Within r²SCAN, germanium-doped GaAs (F-43m) with a dopant concentration of 6.9×10²⁰ atoms/cm³ (3.12% of the gallium replaced) (periodically repeated neutral dopants, lattice constants fixed at the undoped r2SCAN values, no SOC) (remark: the same calculation in HSE06 missed its lab check) is found to have a computed change in the band gap on doping (between the host-like band edges) of -0.170 eV. Within LAK on r2SCAN geometries, Si3Ge (P-4m2) with Sb on 6.25% of the Ge sites (7.5×10²⁰ cm⁻³) (ordered alloy, periodic array of neutral dopants, at the undoped r2SCAN lattice, no spin-orbit coupling) (remark: the same calculation in HSE06 missed its lab check) is found to have a computed change in the band gap on doping (between the host-like band edges) of -0.071 eV. Within LAK on r2SCAN geometries, Si₃Ge (P-4m2) with a substitutional B concentration of 3.8×10²⁰/cm³ (3.12% of Ge lattice sites) (periodically doped ordered alloy, neutral impurities, r2SCAN cell parameters from before doping, excluding SOC) (remark: the same calculation in HSE06 missed its lab check) is found to have a computed change in the band gap on doping (between the host-like band edges) of 0.003 eV. SiGe (F-43m) with Al on 6.25% of the Si sites (1.5×10²¹ cm⁻³) (ordered alloy, periodic array of neutral dopants, at the undoped r2SCAN lattice, no spin-orbit coupling) was studied in LAK on r2SCAN geometries (remark: the same calculation in HSE06 missed its lab check), where its computed change in the band gap on doping (between the host-like band edges) equals -0.079 eV. crystalline InGaZnO₄ (R3m) at a substitutional Ge doping level of 1.4×10²¹/cm³ (In-site fraction 11.1%) (crystal with separate Ga and Zn layers, neutral dopants in a periodic supercell, undoped r2SCAN lattice parameters, without SOC) was studied in HSE06 on r2SCAN geometries (remark: this method missed its lab check), where its computed change in the band gap on doping (between the host-like band edges) equals -0.315 eV. Within TASK on r2SCAN geometries, InP (F-43m) with S on 6.25% of the P sites (1.2×10²¹ cm⁻³) (periodic array of neutral dopants, at the undoped r2SCAN+rVV10 lattice, no spin-orbit coupling) (remark: the same calculation in HSE06 missed its lab check) is found to have a computed change in the band gap on doping (between the host-like band edges) of -0.096 eV. Si (Fd-3m) substitutionally doped with 1.5×10²¹ cm⁻³ Ge (3.12 at.%) (periodically repeated neutral dopants, lattice constants fixed at the undoped r2SCAN values, no SOC) was studied in TASK on r2SCAN geometries (remark: the same calculation in HSE06 missed its lab check), where its computed change in the band gap on doping (between the host-like band edges) equals -0.009 eV. Ge:Si (Fd-3m, [Si] = 3.4×10²⁰ cm⁻³, 0.781% of Ge sites) (periodic neutral impurities, r2SCAN lattice of the undoped host, spin-orbit coupling neglected, conduction band minimum taken at the L point) was studied in r²SCAN (remark: the same calculation in HSE06 missed its lab check; other states lie between the host-like edges; the band edge that is followed isn't the host's outermost in this method), where its computed change in the band gap on doping (between the host-like band edges) equals 0.006 eV.